Relaxed structures from a DFT study of P on Mo's site at the ⟨100⟩ edge dislocation in Mo (Im-3m)

They can include metastable forms and reference structures, such as a clean host or a free molecule. Learned potentials proposed many of the starting structures, and made any amorphous part.

The defect in the dipole's cell (Mo587P), relaxed in PBEsol with the first 370 atoms held:
588
Lattice="33.1361 0 0 0.0801 30.9729 2.2131 0 0 8.8525" pbc="T T T"
Mo 2.434 0.115 2.214
Mo 5.752 0.269 2.214
Mo 12.323 0.321 2.215
Mo 9.05 0.395 2.215
Mo 0.67 2.172 2.214
Mo 3.99 2.324 2.214
Mo 14.122 2.3 2.215
Mo 7.349 2.524 2.214
Mo 10.694 2.629 2.215
Mo 19.206 4.133 2.215
Mo 28.83 4.128 2.214
Mo 15.973 4.303 2.215
Mo 32.056 4.253 2.214
Mo 2.166 4.386 2.214
Mo 5.458 4.538 2.214
Mo 12.685 4.525 2.216
Mo 8.857 4.796 2.215
Mo 24.039 6.228 2.215
Mo 20.884 6.273 2.215
Mo 27.196 6.273 2.215
Mo 17.724 6.394 2.215
Mo 30.359 6.372 2.214
Mo 0.39 6.494 2.215
Mo 3.573 6.622 2.215
Mo 11.289 6.626 2.218
Mo 14.548 6.554 2.215
Mo 6.757 6.777 2.215
Mo 19.416 8.543 2.215
Mo 22.511 8.459 2.215
Mo 25.614 8.457 2.215
Mo 28.721 8.528 2.214
Mo 31.82 8.642 2.214
Mo 16.344 8.687 2.215
Mo 1.76 8.773 2.214
Mo 13.34 8.846 2.216
Mo 4.787 8.926 2.214
Mo 7.712 9.121 2.216
Mo 10.466 9.086 2.216
Mo 21.018 10.728 2.215
Mo 24.078 10.677 2.214
Mo 27.144 10.715 2.214
Mo 30.202 10.817 2.214
Mo 17.98 10.856 2.215
Mo 0.104 10.951 2.214
Mo 14.979 11.032 2.215
Mo 3.113 11.105 2.214
Mo 12.019 11.245 2.215
Mo 6.087 11.284 2.215
Mo 9.059 11.44 2.216
Mo 22.566 12.93 2.214
Mo 25.606 12.921 2.214
Mo 19.54 13.039 2.215
Mo 28.644 13.005 2.214
Mo 31.664 13.139 2.214
Mo 16.539 13.212 2.215
Mo 1.531 13.295 2.214
Mo 13.554 13.409 2.215
Mo 4.524 13.46 2.214
Mo 7.526 13.598 2.215
Mo 10.556 13.59 2.215
Mo 30.127 15.33 2.214
Mo 18.055 15.391 2.215
Mo 33.128 15.487 2.214
Mo 2.993 15.645 2.214
Mo 15.066 15.583 2.214
Mo 6.005 15.781 2.215
Mo 9.036 15.83 2.215
Mo 12.066 15.757 2.214
Mo 1.456 17.835 2.215
Mo 13.58 17.935 2.214
Mo 4.477 17.969 2.215
Mo 10.555 18.044 2.214
Mo 7.514 18.054 2.215
Mo 2.918 20.157 2.215
Mo 12.102 20.246 2.214
Mo 5.977 20.26 2.215
Mo 9.043 20.297 2.214
Mo 4.4 22.446 2.214
Mo 7.506 22.517 2.214
Mo 10.61 22.515 2.213
Mo 2.761 24.602 2.214
Mo 5.925 24.702 2.214
Mo 9.081 24.747 2.214
Mo 12.236 24.702 2.214
Mo 4.29 26.847 2.214
Mo 7.504 26.938 2.214
Mo 10.705 26.945 2.214
Mo 2.599 28.945 2.214
Mo 5.874 29.08 2.214
Mo 12.366 29.101 2.214
Mo 9.124 29.161 2.214
Mo 0.778 0.038 4.427
Mo 4.091 0.192 4.427
Mo 13.983 0.196 4.428
Mo 7.407 0.346 4.428
Mo 10.68 0.395 4.428
Mo 32.161 2.1 4.427
Mo 2.322 2.247 4.427
Mo 15.801 2.174 4.428
Mo 5.661 2.414 4.427
Mo 12.339 2.514 4.428
Mo 9 2.595 4.428
Mo 17.583 4.215 4.428
Mo 30.44 4.188 4.428
Mo 0.538 4.319 4.428
Mo 14.342 4.405 4.428
Mo 3.791 4.456 4.427
Mo 7.144 4.661 4.428
Mo 10.455 4.899 4.429
Mo 22.459 6.238 4.428
Mo 25.615 6.241 4.428
Mo 19.301 6.326 4.428
Mo 28.774 6.317 4.427
Mo 31.938 6.432 4.428
Mo 16.128 6.475 4.428
Mo 1.97 6.557 4.427
Mo 12.932 6.615 4.43
Mo 5.148 6.69 4.428
Mo 8.415 6.878 4.427
Mo 24.06 8.447 4.428
Mo 20.96 8.493 4.428
Mo 27.167 8.486 4.428
Mo 17.872 8.609 4.428
Mo 30.271 8.582 4.427
Mo 0.225 8.705 4.427
Mo 3.281 8.844 4.428
Mo 14.824 8.769 4.429
Mo 11.86 8.926 4.429
Mo 6.259 9.002 4.428
Mo 9.098 9.301 4.43
Mo 22.546 10.692 4.428
Mo 25.611 10.685 4.427
Mo 19.496 10.786 4.428
Mo 28.675 10.76 4.427
Mo 16.474 10.94 4.428
Mo 31.725 10.88 4.427
Mo 1.613 11.026 4.427
Mo 13.495 11.123 4.428
Mo 4.602 11.191 4.428
Mo 7.555 11.398 4.428
Mo 10.557 11.389 4.429
Mo 24.086 12.912 4.427
Mo 21.05 12.973 4.428
Mo 27.127 12.953 4.427
Mo 18.036 13.118 4.428
Mo 30.156 13.068 4.427
Mo 0.031 13.216 4.427
Mo 15.046 13.31 4.428
Mo 3.028 13.378 4.427
Mo 6.022 13.54 4.428
Mo 12.062 13.508 4.428
Mo 9.043 13.622 4.428
Mo 31.628 15.407 4.428
Mo 16.56 15.487 4.427
Mo 1.492 15.567 4.427
Mo 4.498 15.715 4.428
Mo 13.567 15.676 4.427
Mo 7.518 15.821 4.428
Mo 10.553 15.811 4.428
Mo 33.089 17.759 4.428
Mo 2.965 17.906 4.428
Mo 15.084 17.856 4.427
Mo 5.994 18.022 4.428
Mo 12.071 18.002 4.427
Mo 9.035 18.062 4.428
Mo 1.396 20.094 4.428
Mo 4.446 20.214 4.428
Mo 13.624 20.189 4.427
Mo 7.51 20.289 4.427
Mo 10.575 20.283 4.427
Mo 2.85 22.392 4.428
Mo 5.954 22.488 4.427
Mo 9.06 22.527 4.427
Mo 12.161 22.481 4.427
Mo 4.346 24.657 4.427
Mo 7.506 24.734 4.427
Mo 10.661 24.736 4.427
Mo 2.68 26.786 4.427
Mo 5.898 26.898 4.427
Mo 12.31 26.905 4.427
Mo 9.107 26.956 4.427
Mo 4.24 29.016 4.427
Mo 14.005 29.014 4.428
Mo 7.503 29.132 4.427
Mo 10.745 29.151 4.428
Mo 2.434 0.115 6.641
Mo 5.753 0.269 6.64
Mo 12.323 0.321 6.641
Mo 9.05 0.395 6.641
Mo 0.67 2.172 6.641
Mo 3.99 2.324 6.64
Mo 14.122 2.3 6.641
Mo 7.349 2.524 6.641
Mo 10.694 2.629 6.641
Mo 19.206 4.133 6.641
Mo 28.83 4.128 6.641
Mo 15.973 4.303 6.641
Mo 32.056 4.253 6.641
Mo 2.166 4.386 6.641
Mo 5.458 4.538 6.64
Mo 12.685 4.525 6.642
Mo 8.857 4.797 6.641
Mo 24.039 6.228 6.641
Mo 20.884 6.273 6.641
Mo 27.196 6.273 6.641
Mo 17.724 6.394 6.641
Mo 30.359 6.372 6.64
Mo 0.39 6.494 6.641
Mo 3.573 6.622 6.641
Mo 11.289 6.626 6.643
Mo 14.548 6.554 6.642
Mo 6.757 6.777 6.641
Mo 19.416 8.543 6.641
Mo 22.511 8.459 6.641
Mo 25.614 8.457 6.641
Mo 28.721 8.528 6.641
Mo 31.82 8.642 6.64
Mo 16.344 8.687 6.642
Mo 1.76 8.773 6.64
Mo 13.34 8.846 6.643
Mo 4.787 8.926 6.641
Mo 7.712 9.121 6.642
Mo 10.466 9.086 6.643
Mo 21.018 10.728 6.641
Mo 24.078 10.677 6.641
Mo 27.144 10.715 6.64
Mo 30.202 10.817 6.64
Mo 17.98 10.856 6.641
Mo 0.104 10.951 6.64
Mo 14.979 11.032 6.641
Mo 3.113 11.105 6.64
Mo 12.019 11.245 6.641
Mo 6.087 11.284 6.641
Mo 9.059 11.44 6.642
Mo 22.566 12.93 6.641
Mo 25.606 12.921 6.64
Mo 19.54 13.039 6.641
Mo 28.644 13.005 6.64
Mo 31.664 13.139 6.64
Mo 16.539 13.212 6.641
Mo 1.531 13.295 6.64
Mo 13.554 13.409 6.641
Mo 4.524 13.46 6.64
Mo 7.526 13.598 6.641
Mo 10.556 13.59 6.641
Mo 30.127 15.33 6.64
Mo 18.055 15.391 6.641
Mo 33.128 15.487 6.64
Mo 2.993 15.645 6.641
Mo 15.066 15.583 6.64
Mo 6.005 15.781 6.641
Mo 9.036 15.83 6.641
Mo 12.066 15.757 6.641
Mo 1.456 17.835 6.641
Mo 13.58 17.935 6.64
Mo 4.477 17.969 6.641
Mo 10.555 18.044 6.64
Mo 7.514 18.054 6.641
Mo 2.918 20.157 6.641
Mo 12.102 20.246 6.64
Mo 5.977 20.26 6.641
Mo 9.043 20.297 6.64
Mo 4.4 22.446 6.641
Mo 7.506 22.517 6.64
Mo 10.61 22.515 6.64
Mo 2.761 24.602 6.641
Mo 5.925 24.702 6.64
Mo 9.081 24.747 6.64
Mo 12.236 24.702 6.64
Mo 4.29 26.847 6.64
Mo 7.504 26.938 6.64
Mo 10.705 26.945 6.64
Mo 2.599 28.945 6.64
Mo 5.874 29.08 6.64
Mo 12.366 29.101 6.641
Mo 9.124 29.161 6.64
Mo 0.778 0.038 8.854
Mo 4.091 0.192 8.854
Mo 13.983 0.196 8.854
Mo 7.407 0.346 8.854
Mo 10.68 0.395 8.855
Mo 32.161 2.1 8.854
Mo 2.322 2.247 8.854
Mo 15.801 2.174 8.855
Mo 5.661 2.414 8.854
Mo 12.339 2.514 8.855
Mo 9 2.595 8.855
Mo 17.583 4.215 8.854
Mo 30.44 4.188 8.854
Mo 0.538 4.319 8.854
Mo 14.341 4.405 8.855
Mo 3.791 4.456 8.854
Mo 7.144 4.661 8.855
Mo 10.456 4.897 8.856
Mo 22.459 6.238 8.855
Mo 25.615 6.241 8.855
Mo 19.301 6.326 8.855
Mo 28.774 6.317 8.854
Mo 31.938 6.432 8.855
Mo 16.128 6.475 8.855
Mo 1.97 6.557 8.854
Mo 12.932 6.615 8.857
Mo 5.148 6.69 8.855
Mo 8.415 6.878 8.854
Mo 24.06 8.447 8.855
Mo 20.96 8.493 8.855
Mo 27.167 8.486 8.854
Mo 17.872 8.609 8.855
Mo 30.271 8.582 8.854
Mo 0.225 8.705 8.854
Mo 3.281 8.844 8.854
Mo 14.824 8.769 8.856
Mo 11.86 8.926 8.856
Mo 6.259 9.002 8.855
Mo 9.098 9.301 8.856
Mo 22.546 10.692 8.854
Mo 25.611 10.685 8.854
Mo 19.496 10.786 8.855
Mo 28.675 10.76 8.854
Mo 16.474 10.94 8.855
Mo 31.725 10.88 8.854
Mo 1.613 11.026 8.854
Mo 13.495 11.123 8.855
Mo 4.602 11.192 8.854
Mo 7.555 11.398 8.854
Mo 10.557 11.389 8.855
Mo 24.086 12.912 8.854
Mo 21.05 12.973 8.854
Mo 27.127 12.953 8.854
Mo 18.036 13.118 8.855
Mo 30.156 13.068 8.854
Mo 0.031 13.216 8.854
Mo 15.046 13.31 8.855
Mo 3.028 13.378 8.854
Mo 6.022 13.54 8.855
Mo 12.062 13.508 8.855
Mo 9.043 13.622 8.855
Mo 31.628 15.407 8.854
Mo 16.56 15.487 8.854
Mo 1.492 15.567 8.854
Mo 4.498 15.715 8.855
Mo 13.567 15.676 8.854
Mo 7.518 15.821 8.855
Mo 10.553 15.811 8.854
Mo 33.089 17.759 8.855
Mo 2.965 17.906 8.854
Mo 15.084 17.856 8.854
Mo 5.994 18.022 8.855
Mo 12.071 18.002 8.854
Mo 9.035 18.062 8.854
Mo 1.396 20.094 8.855
Mo 4.446 20.214 8.854
Mo 13.624 20.189 8.854
Mo 7.51 20.289 8.854
Mo 10.575 20.283 8.854
Mo 2.85 22.392 8.854
Mo 5.954 22.488 8.854
Mo 9.06 22.527 8.854
Mo 12.161 22.481 8.854
Mo 4.346 24.657 8.854
Mo 7.506 24.734 8.854
Mo 10.661 24.736 8.853
Mo 2.68 26.786 8.854
Mo 5.898 26.898 8.854
Mo 12.31 26.905 8.854
Mo 9.107 26.956 8.854
Mo 4.24 29.016 8.854
Mo 14.005 29.014 8.854
Mo 7.503 29.132 8.854
Mo 10.745 29.151 8.854
Mo 22.734 21.864 2.142
Mo 15.666 0.065 2.215
Mo 24.006 1.795 2.215
Mo 20.761 1.892 2.214
Mo 27.245 1.878 2.215
Mo 30.517 2.026 2.215
Mo 17.467 2.07 2.215
Mo 22.424 4.028 2.215
Mo 25.619 4.026 2.215
Mo 24.086 15.146 2.214
Mo 21.059 15.222 2.21
Mo 27.115 15.199 2.209
Mo 22.575 17.392 2.212
Mo 25.593 17.382 2.214
Mo 28.588 17.519 2.212
Mo 19.579 17.563 2.213
Mo 31.586 17.678 2.214
Mo 16.586 17.761 2.213
Mo 24.077 19.548 2.213
Mo 21.124 19.713 2.209
Mo 27.028 19.691 2.216
Mo 18.155 19.929 2.212
Mo 29.999 19.863 2.214
Mo 33.013 20.02 2.214
Mo 15.144 20.114 2.214
Mo 25.397 21.866 2.169
Mo 28.314 22.043 2.21
Mo 19.823 22.09 2.207
Mo 31.353 22.191 2.213
Mo 1.301 22.327 2.215
Mo 16.786 22.273 2.211
Mo 13.708 22.426 2.213
Mo 21.745 24.205 2.209
Mo 26.366 24.202 2.209
Mo 29.579 24.328 2.214
Mo 18.549 24.393 2.214
Mo 32.739 24.471 2.216
Mo 15.39 24.57 2.213
Mo 20.42 26.424 2.243
Mo 27.745 26.404 2.227
Mo 30.974 26.577 2.216
Mo 1.069 26.718 2.214
Mo 17.151 26.66 2.218
Mo 13.916 26.838 2.214
Mo 22.357 28.409 2.212
Mo 25.736 28.369 2.21
Mo 29.151 28.64 2.214
Mo 18.981 28.686 2.218
Mo 32.453 28.8 2.215
Mo 15.648 28.907 2.216
Mo 24.072 30.536 2.208
Mo 20.781 30.7 2.216
Mo 27.354 30.674 2.214
Mo 17.428 30.921 2.216
Mo 30.683 30.858 2.215
Mo 23.914 26.109 2.322
Mo 22.386 1.826 4.428
Mo 25.619 1.815 4.427
Mo 19.115 1.976 4.425
Mo 28.875 1.951 4.426
Mo 24.02 4.012 4.428
Mo 20.817 4.073 4.428
Mo 27.219 4.067 4.428
Mo 22.571 15.168 4.427
Mo 25.603 15.158 4.427
Mo 19.556 15.298 4.428
Mo 28.622 15.261 4.427
Mo 24.083 17.364 4.427
Mo 27.097 17.436 4.427
Mo 21.068 17.462 4.427
Mo 30.088 17.598 4.428
Mo 18.082 17.66 4.427
Mo 22.589 19.594 4.427
Mo 25.561 19.597 4.427
Mo 19.645 19.834 4.427
Mo 28.51 19.784 4.428
Mo 31.503 19.943 4.428
Mo 16.654 20.026 4.427
Mo 24.029 21.753 4.426
Mo 21.282 21.976 4.425
Mo 26.838 21.973 4.428
Mo 29.824 22.115 4.428
Mo 18.307 22.176 4.425
Mo 32.89 22.261 4.428
Mo 15.25 22.356 4.427
Mo 20.165 24.281 4.426
Mo 24.644 24.291 4.424
Mo 27.95 24.254 4.427
Mo 31.142 24.402 4.428
Mo 1.18 24.536 4.427
Mo 16.993 24.483 4.427
Mo 13.818 24.643 4.427
Mo 22.173 26.235 4.428
Mo 26.084 26.33 4.427
Mo 29.357 26.499 4.428
Mo 18.794 26.553 4.427
Mo 32.594 26.649 4.428
Mo 15.531 26.753 4.427
Mo 24.061 28.32 4.427
Mo 20.698 28.548 4.427
Mo 27.478 28.544 4.427
Mo 30.808 28.724 4.428
Mo 17.314 28.8 4.428
Mo 0.963 28.874 4.428
Mo 22.435 30.599 4.427
Mo 25.706 30.578 4.427
Mo 19.114 30.806 4.427
Mo 29.022 30.77 4.428
Mo 32.343 30.936 4.427
Mo 23.921 26.112 6.537
Mo 15.664 0.065 6.641
Mo 24.005 1.796 6.641
Mo 20.758 1.893 6.641
Mo 27.243 1.877 6.641
Mo 30.515 2.024 6.641
Mo 17.466 2.069 6.641
Mo 22.423 4.029 6.641
Mo 25.619 4.026 6.641
Mo 24.086 15.146 6.64
Mo 21.059 15.222 6.645
Mo 27.115 15.199 6.645
Mo 22.574 17.393 6.642
Mo 25.593 17.383 6.641
Mo 28.588 17.519 6.643
Mo 19.579 17.563 6.641
Mo 31.586 17.678 6.641
Mo 16.586 17.761 6.641
Mo 24.076 19.548 6.64
Mo 21.124 19.712 6.644
Mo 27.028 19.692 6.639
Mo 18.155 19.929 6.641
Mo 29.999 19.863 6.642
Mo 33.013 20.02 6.642
Mo 15.144 20.113 6.64
Mo 28.313 22.043 6.645
Mo 19.822 22.091 6.643
Mo 31.353 22.19 6.642
Mo 1.301 22.328 6.641
Mo 16.786 22.273 6.642
Mo 13.708 22.426 6.641
Mo 21.748 24.207 6.64
Mo 26.365 24.202 6.645
Mo 29.577 24.329 6.641
Mo 18.549 24.393 6.638
Mo 32.739 24.471 6.639
Mo 15.391 24.571 6.64
Mo 20.418 26.424 6.611
Mo 27.744 26.404 6.629
Mo 30.973 26.577 6.64
Mo 1.069 26.718 6.64
Mo 17.15 26.66 6.636
Mo 13.916 26.838 6.64
Mo 22.358 28.408 6.641
Mo 25.736 28.368 6.646
Mo 29.151 28.64 6.642
Mo 18.98 28.686 6.636
Mo 32.453 28.8 6.64
Mo 15.648 28.907 6.639
Mo 24.072 30.535 6.647
Mo 20.781 30.701 6.638
Mo 27.354 30.673 6.642
Mo 17.429 30.921 6.639
Mo 30.683 30.858 6.64
Mo 22.732 21.863 6.707
Mo 25.395 21.867 6.686
Mo 22.386 1.826 8.853
Mo 25.62 1.815 8.854
Mo 19.115 1.976 8.856
Mo 28.875 1.951 8.856
Mo 24.02 4.012 8.854
Mo 20.817 4.073 8.854
Mo 27.219 4.066 8.854
Mo 22.571 15.171 8.854
Mo 25.603 15.16 8.853
Mo 19.557 15.297 8.854
Mo 28.622 15.258 8.853
Mo 24.083 17.364 8.853
Mo 21.082 17.48 8.853
Mo 27.085 17.455 8.853
Mo 30.083 17.595 8.854
Mo 18.086 17.658 8.853
Mo 22.634 19.66 8.853
Mo 25.522 19.65 8.853
Mo 19.648 19.831 8.853
Mo 28.503 19.787 8.854
Mo 31.499 19.944 8.854
Mo 16.657 20.027 8.853
Mo 21.368 21.986 8.852
Mo 26.773 21.96 8.854
Mo 29.817 22.112 8.854
Mo 18.327 22.178 8.852
Mo 32.891 22.262 8.854
Mo 15.253 22.356 8.853
Mo 24.082 22.98 8.853
Mo 20.139 24.289 8.852
Mo 28.014 24.251 8.854
Mo 31.157 24.402 8.854
Mo 1.183 24.537 8.853
Mo 16.986 24.486 8.853
Mo 13.819 24.643 8.853
P 24.056 25.331 8.855
Mo 21.895 26.347 8.851
Mo 26.23 26.295 8.856
Mo 29.384 26.501 8.854
Mo 18.761 26.561 8.852
Mo 32.597 26.649 8.854
Mo 15.529 26.754 8.854
Mo 24.066 28.261 8.855
Mo 27.505 28.543 8.853
Mo 20.619 28.579 8.853
Mo 30.811 28.727 8.854
Mo 17.307 28.803 8.854
Mo 0.964 28.874 8.854
Mo 22.437 30.586 8.853
Mo 25.706 30.566 8.854
Mo 19.099 30.818 8.854
Mo 29.026 30.778 8.854
Mo 32.345 30.936 8.854
